Simulation summary

B1 Re3 in Cmcm, -0.8% uniaxial strain along [100]
functional: PBE
maximum distance from Re to its first-shell neighbors: 2.246 angstrom
mean ε_trans: 0.262 %